First-principles data

Ta3V3Si2 in R32; DFT-PBEsol; computed VBM–CBM gap: 0.00 eV
Ga2Al3As2Sb3 in R3m, (11-20) surface, 6.3 Å film; HSE12s; computed VBM–CBM gap: 0.62 eV
VO in P4/nmm, (100) surface, 7.0 Å film; DFT (r2SCAN); computed VBM–CBM gap: 0.00 eV
(110) HfNb2CN2 surface in I4mm, 4.4 Å slab; hybrid DFT (HSE06); computed VBM–CBM gap: 0.00 eV